Relaxed structures from a DFT study of P on S's site at the S core of the 30° Shockley partial in ZnS (F-43m)

They can include metastable forms and reference structures, such as a clean host or a free molecule. Learned potentials proposed many of the starting structures, and made any amorphous part.

The defect in the dipole's cell (PS287Zn288, net moment 1 μB), relaxed in r2SCAN:
576
Lattice="20.4859 -18.6917 0.9476 19.2474 18.6917 -1.1336 0 0 15.2456" pbc="T T T"
Zn 12.668 9.679 -0.464
Zn 25.895 9.747 -0.527
S 12.693 12.031 -0.458
S 25.885 12.06 -0.485
S 21.549 5.832 -0.37
Zn 17.097 6.568 -0.368
Zn 23.734 6.626 -0.432
S 17.093 8.911 -0.399
S 23.705 8.95 -0.444
Zn 19.294 9.701 -0.396
S 19.31 12.038 -0.373
Zn 14.908 12.798 -0.383
Zn 21.511 12.837 -0.403
Zn 21.62 3.503 -0.29
S 21.548 15.171 -0.337
Zn 17.177 15.935 -0.295
S 17.497 -0.415 -0.059
S 24 -0.4 -0.091
Zn 19.651 0.388 -0.093
S 22.005 -3.503 0.092
Zn 17.587 -2.741 0.11
Zn 24.2 -2.73 0.105
Zn 12.942 0.297 0.122
S 15.424 -3.551 0.194
S 28.765 -3.426 0.196
Zn 15.459 -5.867 0.267
Zn 28.742 -5.798 0.296
S 13.288 -6.702 0.379
Zn 11.05 -2.805 0.521
Zn 8.844 -5.879 0.554
S 8.833 -3.578 0.631
S 35.447 -3.55 0.641
Zn 31.017 -2.759 0.554
Zn 4.502 -2.712 0.74
Zn 29.257 0.623 0.725
S 4.577 -0.375 0.845
S 37.788 -0.416 0.763
Zn 8.931 0.389 0.827
Zn 35.611 0.375 0.822
S 31.29 -0.437 0.896
Zn 2.409 0.413 0.908
S 35.749 2.707 0.998
P 10.988 -0.566 1.133
Zn 4.814 3.531 1.08
Zn 31.448 3.573 1.121
S 9.258 2.728 1.151
S 31.448 5.881 1.191
Zn 7.108 6.619 1.228
S 29.258 2.856 1.338
Zn 11.536 3.371 1.414
S 11.548 5.752 1.399
Zn 27.018 6.68 1.36
S 27.003 8.988 1.373
Zn 24.8 12.853 1.429
Zn 24.905 3.529 1.526
S 18.237 5.821 1.544
S 24.848 5.852 1.472
Zn 13.758 6.538 1.485
Zn 20.431 6.604 1.533
S 13.772 8.894 1.45
S 20.407 8.936 1.509
Zn 15.979 9.676 1.503
Zn 22.602 9.728 1.467
S 16.005 12.021 1.523
S 22.603 12.057 1.496
Zn 18.212 12.812 1.537
S 16.124 2.697 1.594
S 22.739 2.722 1.625
Zn 18.31 3.488 1.622
S 18.26 15.151 1.605
Zn 20.467 15.958 1.579
S 20.744 -0.398 1.839
S 27.387 -0.347 1.756
Zn 16.435 0.381 1.841
Zn 22.908 0.398 1.804
S 14.328 -0.469 1.924
S 23.076 -15.944 2.024
S 18.704 -3.513 2.027
S 25.369 -3.472 2.026
Zn 20.886 -2.728 1.991
Zn 27.576 -2.679 2.046
Zn 18.701 -15.178 2.066
S 18.764 -12.846 2.137
S 25.369 -12.821 2.106
Zn 20.967 -12.052 2.1
S 20.988 -9.715 2.126
Zn 23.193 -8.934 2.121
S 23.191 -6.593 2.091
Zn 18.755 -5.842 2.106
Zn 25.397 -5.819 2.118
Zn 14.341 -2.785 2.114
Zn 14.407 -12.066 2.225
S 27.618 -9.719 2.181
Zn 16.588 -8.956 2.183
S 16.567 -6.634 2.175
S 29.85 -6.604 2.221
S 14.397 -9.754 2.271
Zn 29.835 -8.968 2.272
Zn 12.188 -6.004 2.308
S 12.227 -3.725 2.303
Zn 9.965 -8.964 2.4
S 9.955 -6.655 2.445
Zn 32.078 -5.888 2.394
S 32.125 -3.539 2.47
Zn 7.766 -2.729 2.531
S 5.564 -3.516 2.634
Zn 34.355 -2.769 2.552
S 7.74 -0.398 2.681
S 34.517 -0.427 2.731
Zn 38.876 0.391 2.681
S 1.319 -0.394 2.811
Zn 5.618 0.435 2.783
Zn 32.369 0.419 2.791
Zn 34.693 3.512 2.916
S 32.488 2.734 3.022
S 5.908 2.758 2.991
Zn 8.166 3.485 3.057
S 8.208 5.832 3.144
Zn 30.345 6.655 3.107
Zn 28.139 3.61 3.232
S 28.138 5.913 3.25
S 10.452 8.919 3.244
Zn 10.441 6.554 3.286
Zn 12.668 9.675 3.349
Zn 25.903 9.764 3.287
S 25.904 12.082 3.322
S 11.06 -0.586 3.356
S 12.767 2.647 3.372
S 26.011 2.748 3.448
S 14.903 5.796 3.403
S 21.551 5.837 3.441
Zn 17.106 6.577 3.442
Zn 23.736 6.633 3.379
S 17.095 8.917 3.413
S 23.714 8.958 3.367
Zn 19.296 9.704 3.416
S 12.694 12.027 3.359
S 19.31 12.04 3.439
Zn 14.909 12.796 3.43
Zn 21.511 12.837 3.409
S 19.443 2.718 3.544
Zn 14.965 3.454 3.472
Zn 21.622 3.51 3.519
S 21.545 15.169 3.475
Zn 17.178 15.933 3.521
Zn 26.194 0.434 3.611
S 24.043 -0.39 3.718
Zn 13.168 0.349 3.743
Zn 19.647 0.393 3.737
S 17.488 -0.405 3.784
Zn 21.986 -15.163 3.934
S 22.017 -3.494 3.911
Zn 17.598 -2.733 3.932
Zn 24.215 -2.724 3.912
S 19.778 -15.965 3.967
S 22.06 -12.826 4.004
Zn 24.272 -12.044 4.012
S 24.303 -9.701 4.031
Zn 19.884 -8.942 4.036
S 19.869 -6.609 4.016
S 26.527 -6.579 4.037
Zn 22.067 -5.831 3.992
S 15.432 -3.543 4.035
S 28.754 -3.429 4.007
S 15.481 -12.855 4.127
Zn 17.68 -12.059 4.053
S 17.686 -9.73 4.088
Zn 26.516 -8.933 4.077
Zn 15.46 -5.863 4.089
Zn 28.74 -5.805 4.105
Zn 11.087 -2.856 4.118
Zn 13.296 -9.001 4.195
S 13.289 -6.696 4.224
S 11.079 -9.726 4.293
Zn 8.862 -5.842 4.357
S 8.867 -3.521 4.411
Zn 30.993 -2.772 4.362
S 35.447 -3.551 4.456
Zn 9.014 0.351 4.496
Zn 4.499 -2.716 4.553
S 37.789 -0.417 4.588
Zn 35.618 0.378 4.644
S 4.552 -0.381 4.674
S 31.204 -0.408 4.673
Zn 2.393 0.416 4.734
S 35.75 2.709 4.816
S 9.339 2.65 4.941
Zn 4.812 3.532 4.897
Zn 31.468 3.591 4.938
S 31.445 5.892 5.007
Zn 7.107 6.619 5.042
Zn 29.261 0.624 5.083
S 29.254 2.87 5.153
Zn 11.595 3.373 5.24
S 11.558 5.749 5.206
Zn 27.025 6.68 5.161
S 27.012 8.991 5.18
Zn 24.811 12.865 5.238
Zn 24.894 3.538 5.344
S 24.851 5.859 5.283
Zn 13.766 6.544 5.298
Zn 20.43 6.606 5.344
S 13.774 8.898 5.263
S 20.411 8.938 5.32
Zn 15.982 9.679 5.316
Zn 22.606 9.734 5.278
S 16.007 12.024 5.337
S 22.613 12.063 5.304
S 16.113 2.703 5.408
S 22.734 2.723 5.435
Zn 18.304 3.485 5.434
S 18.236 5.82 5.355
Zn 18.215 12.813 5.351
S 18.265 15.151 5.42
Zn 20.473 15.957 5.395
S 27.322 -0.381 5.588
Zn 16.32 0.375 5.642
Zn 22.914 0.399 5.607
S 14.153 -0.414 5.712
S 20.744 -0.396 5.657
S 23.075 -15.942 5.837
S 25.363 -3.478 5.843
Zn 20.886 -2.727 5.808
Zn 18.704 -15.177 5.883
S 25.368 -12.819 5.919
Zn 20.968 -12.051 5.916
S 20.989 -9.716 5.94
Zn 23.193 -8.935 5.935
S 23.19 -6.594 5.905
Zn 18.754 -5.836 5.923
Zn 25.395 -5.827 5.933
S 18.7 -3.506 5.852
Zn 14.281 -2.742 5.905
Zn 27.576 -2.736 5.878
S 18.765 -12.845 5.952
Zn 14.408 -12.053 6.045
S 27.619 -9.721 5.99
Zn 16.588 -8.946 6.001
S 16.564 -6.622 6.001
S 29.85 -6.604 6.032
S 14.395 -9.739 6.1
Zn 29.836 -8.969 6.082
Zn 12.162 -5.869 6.102
S 12.124 -3.563 6.069
Zn 9.97 -8.939 6.206
Zn 32.076 -5.88 6.205
S 9.956 -6.626 6.25
S 32.114 -3.524 6.277
Zn 7.801 -2.695 6.345
S 5.594 -3.503 6.434
Zn 34.352 -2.773 6.363
S 7.867 -0.374 6.42
S 34.49 -0.426 6.536
Zn 5.715 0.413 6.546
Zn 38.881 0.389 6.505
S 1.324 -0.395 6.641
Zn 32.351 0.421 6.6
Zn 34.691 3.515 6.732
S 5.936 2.747 6.785
S 32.481 2.735 6.836
Zn 8.199 3.447 6.843
S 8.22 5.809 6.936
Zn 30.347 6.676 6.925
Zn 28.123 3.63 7.072
S 28.14 5.924 7.061
Zn 10.445 6.553 7.093
S 10.454 8.919 7.052
Zn 25.901 9.759 7.095
S 25.896 12.075 7.133
S 12.765 2.676 7.203
S 14.908 5.804 7.217
Zn 23.731 6.633 7.191
S 17.1 8.92 7.224
S 23.711 8.957 7.178
Zn 12.667 9.682 7.161
Zn 19.302 9.707 7.228
S 12.691 12.036 7.17
S 19.32 12.043 7.25
Zn 14.908 12.8 7.242
Zn 21.522 12.841 7.219
S 26.003 2.748 7.26
Zn 14.961 3.462 7.295
Zn 21.607 3.503 7.331
S 21.547 5.832 7.252
Zn 17.11 6.58 7.255
S 21.569 15.175 7.284
Zn 17.177 15.934 7.333
S 19.428 2.712 7.356
S 10.953 -0.535 7.477
S 24.022 -0.397 7.531
Zn 19.589 0.384 7.534
Zn 26.16 0.439 7.469
S 17.412 -0.398 7.58
Zn 13.004 0.359 7.623
S 22.012 -3.499 7.725
Zn 17.556 -2.726 7.74
Zn 24.208 -2.731 7.732
S 19.782 -15.967 7.782
Zn 21.99 -15.166 7.75
S 22.062 -12.829 7.817
Zn 24.272 -12.047 7.826
S 24.304 -9.704 7.842
Zn 19.884 -8.943 7.849
S 19.868 -6.611 7.829
S 26.527 -6.582 7.849
Zn 22.065 -5.835 7.807
S 15.372 -3.504 7.836
S 28.754 -3.438 7.831
S 15.479 -12.853 7.941
Zn 17.679 -12.058 7.866
S 17.686 -9.73 7.9
Zn 26.516 -8.935 7.887
Zn 15.437 -5.829 7.898
Zn 28.742 -5.815 7.922
Zn 13.279 -8.934 8.002
S 13.247 -6.616 8.024
Zn 11.026 -2.726 8.012
S 11.077 -9.704 8.103
Zn 8.851 -5.846 8.171
S 8.84 -3.537 8.232
Zn 30.993 -2.767 8.183
S 35.443 -3.547 8.267
Zn 4.528 -2.71 8.358
S 37.774 -0.416 8.399
Zn 9.092 0.373 8.388
S 4.633 -0.374 8.466
S 31.185 -0.401 8.485
Zn 2.455 0.408 8.537
Zn 35.597 0.376 8.458
S 35.746 2.706 8.627
Zn 4.835 3.521 8.694
S 9.315 2.701 8.774
Zn 31.463 3.594 8.762
S 31.442 5.896 8.818
Zn 7.116 6.612 8.833
Zn 29.254 0.628 8.981
S 29.248 2.874 8.971
S 11.556 5.77 9.021
Zn 27.02 6.683 8.979
S 27.01 8.994 8.992
Zn 11.568 3.397 9.055
S 24.846 5.859 9.093
Zn 13.767 6.548 9.112
S 13.776 8.902 9.073
S 20.411 8.936 9.132
Zn 15.984 9.681 9.127
Zn 22.606 9.734 9.091
S 16.012 12.026 9.144
S 22.615 12.063 9.118
Zn 24.813 12.868 9.052
S 16.103 2.703 9.228
S 22.723 2.719 9.243
Zn 24.882 3.539 9.164
S 18.234 5.816 9.168
Zn 20.428 6.603 9.158
Zn 18.22 12.815 9.159
S 18.274 15.153 9.226
Zn 20.485 15.958 9.2
Zn 18.296 3.48 9.253
S 20.707 -0.401 9.449
S 27.306 -0.388 9.398
Zn 22.876 0.394 9.413
Zn 16.28 0.374 9.48
S 23.095 -15.947 9.642
S 18.676 -3.506 9.65
Zn 20.865 -2.73 9.614
S 14.105 -0.399 9.572
Zn 18.702 -15.18 9.695
S 25.377 -12.828 9.724
Zn 20.968 -12.055 9.727
S 20.991 -9.72 9.75
Zn 23.194 -8.939 9.747
S 23.191 -6.6 9.716
Zn 18.742 -5.835 9.728
Zn 25.395 -5.831 9.747
S 25.359 -3.483 9.656
Zn 14.247 -2.721 9.743
Zn 27.572 -2.741 9.705
S 18.765 -12.849 9.762
S 27.622 -9.726 9.795
Zn 16.581 -8.937 9.806
S 16.549 -6.612 9.799
S 29.851 -6.607 9.846
Zn 14.401 -12.037 9.851
S 14.385 -9.72 9.892
Zn 29.839 -8.972 9.893
Zn 12.137 -5.82 9.94
S 12.074 -3.505 9.946
Zn 9.968 -8.933 10.023
Zn 32.074 -5.871 10.019
S 9.946 -6.621 10.068
S 32.107 -3.516 10.097
Zn 34.344 -2.767 10.175
Zn 7.811 -2.712 10.169
S 5.598 -3.498 10.253
S 7.932 -0.38 10.273
S 34.469 -0.423 10.348
Zn 38.898 0.388 10.3
S 1.346 -0.394 10.432
Zn 5.761 0.412 10.372
Zn 32.317 0.416 10.456
Zn 34.681 3.512 10.541
S 5.936 2.748 10.6
S 32.474 2.735 10.654
Zn 8.18 3.495 10.66
Zn 30.341 6.667 10.743
S 8.214 5.844 10.75
Zn 28.12 3.619 10.905
S 28.134 5.92 10.87
Zn 10.446 6.562 10.912
S 10.455 8.926 10.867
Zn 25.898 9.76 10.908
S 25.893 12.076 10.949
S 12.732 2.658 11.012
S 14.899 5.792 11.03
Zn 23.731 6.628 11.006
S 17.097 8.914 11.035
S 23.709 8.954 10.991
Zn 12.67 9.682 10.972
Zn 19.298 9.704 11.039
S 12.695 12.034 10.976
Zn 14.911 12.799 11.05
Zn 21.519 12.841 11.031
S 25.993 2.746 11.065
Zn 14.935 3.444 11.111
Zn 21.61 3.499 11.148
S 21.546 5.829 11.065
Zn 17.102 6.572 11.068
S 19.317 12.042 11.061
S 21.566 15.175 11.097
Zn 17.182 15.934 11.137
S 19.43 2.71 11.17
S 23.998 -0.4 11.323
Zn 19.589 0.381 11.345
Zn 26.143 0.436 11.272
S 17.415 -0.402 11.391
S 22.003 -3.505 11.524
Zn 17.546 -2.73 11.549
Zn 24.198 -2.731 11.542
Zn 12.954 0.34 11.478
S 19.79 -15.968 11.588
Zn 22 -15.17 11.553
S 22.066 -12.833 11.625
Zn 24.278 -12.052 11.631
S 19.864 -6.616 11.629
Zn 22.06 -5.839 11.614
S 15.364 -3.508 11.649
S 28.756 -3.44 11.644
S 15.477 -12.855 11.739
Zn 17.676 -12.062 11.673
S 17.684 -9.733 11.699
S 24.306 -9.709 11.652
Zn 19.882 -8.947 11.655
Zn 26.519 -8.939 11.694
S 26.528 -6.587 11.66
Zn 15.432 -5.83 11.708
Zn 28.742 -5.81 11.735
Zn 13.277 -8.941 11.806
S 13.246 -6.625 11.827
S 11.076 -9.713 11.913
Zn 11.024 -2.732 11.922
Zn 8.85 -5.849 11.994
Zn 30.99 -2.715 12.004
S 8.838 -3.54 12.066
S 35.45 -3.55 12.069
Zn 4.525 -2.709 12.175
S 37.789 -0.417 12.193
Zn 9.014 0.405 12.224
Zn 35.615 0.376 12.247
S 11.055 -0.514 12.348
S 4.634 -0.372 12.272
S 31.122 -0.374 12.316
Zn 2.454 0.407 12.342
S 35.751 2.707 12.43
Zn 4.827 3.523 12.507
S 9.276 2.729 12.585
Zn 31.427 3.574 12.584
S 31.441 5.884 12.63
Zn 7.109 6.626 12.651
S 29.229 2.868 12.782
S 11.55 5.759 12.836
Zn 27.018 6.682 12.786
S 27.006 8.991 12.801
Zn 11.545 3.376 12.872
S 24.848 5.85 12.905
Zn 13.76 6.54 12.925
S 13.774 8.896 12.885
S 20.407 8.934 12.943
Zn 15.981 9.678 12.938
Zn 22.603 9.731 12.902
S 22.609 12.061 12.931
Zn 24.807 12.865 12.867
S 16.105 2.693 13.037
Zn 24.901 3.526 12.988
S 18.232 5.814 12.98
Zn 20.426 6.601 12.969
S 16.008 12.023 12.956
Zn 18.215 12.813 12.97
S 18.266 15.152 13.037
Zn 20.474 15.958 13.009
S 22.735 2.718 13.058
Zn 18.293 3.478 13.063
S 20.732 -0.403 13.25
S 27.222 -0.412 13.173
Zn 22.9 0.392 13.224
Zn 16.311 0.362 13.311
Zn 29.258 0.627 13.34
S 18.69 -3.515 13.446
Zn 20.874 -2.733 13.419
S 14.162 -0.408 13.448
S 23.09 -15.948 13.455
Zn 18.704 -15.181 13.499
S 25.374 -12.826 13.537
Zn 20.968 -12.057 13.534
S 23.183 -6.605 13.525
Zn 18.748 -5.843 13.533
S 25.343 -3.498 13.464
Zn 27.55 -2.728 13.499
S 18.765 -12.849 13.569
S 20.987 -9.722 13.559
S 27.619 -9.715 13.61
Zn 16.585 -8.953 13.611
Zn 23.192 -8.944 13.555
S 16.56 -6.631 13.594
Zn 25.388 -5.84 13.555
Zn 14.259 -2.722 13.576
Zn 14.4 -12.06 13.656
S 14.392 -9.746 13.686
Zn 29.837 -8.966 13.707
S 29.852 -6.604 13.658
Zn 9.967 -8.95 13.834
Zn 12.157 -5.877 13.769
Zn 32.078 -5.876 13.824
S 12.114 -3.583 13.816
S 9.951 -6.641 13.881
S 32.124 -3.527 13.891
Zn 34.357 -2.77 13.981
Zn 7.804 -2.708 13.998
S 5.589 -3.501 14.073
S 7.867 -0.375 14.128
S 34.522 -0.431 14.144
Zn 38.886 0.389 14.107
S 1.333 -0.394 14.233
Zn 5.71 0.416 14.21
Zn 32.361 0.367 14.212
Zn 34.677 3.503 14.346
S 5.914 2.752 14.42
S 32.483 2.706 14.453
Zn 8.155 3.504 14.479
Zn 30.341 6.659 14.549
S 8.205 5.851 14.567
Zn 28.148 3.652 14.705
S 28.128 5.945 14.686
Zn 10.441 6.559 14.721
S 10.453 8.924 14.679
S 12.726 2.629 14.82
S 14.895 5.78 14.841
S 26.021 2.733 14.883
Zn 14.926 3.427 14.913
S 19.442 2.713 14.977
Zn 26.157 0.397 15.096
S 19.784 -15.967 15.399
Zn 21.993 -15.167 15.364
S 22.063 -12.83 15.436
Zn 24.276 -12.048 15.443
S 19.864 -6.615 15.442
Zn 22.061 -5.838 15.425
Zn 17.676 -12.065 15.483
S 17.683 -9.736 15.513
S 24.304 -9.705 15.465
Zn 19.881 -8.947 15.466
Zn 26.518 -8.934 15.511
S 26.529 -6.581 15.472
S 15.478 -12.862 15.551
Zn 13.295 -9.004 15.61
S 11.079 -9.723 15.725
